Computed values

We ran PBEsol on ordered HgS₀.₄Te₀.₆ (I-4m2) and found that its B0 is 48 GPa.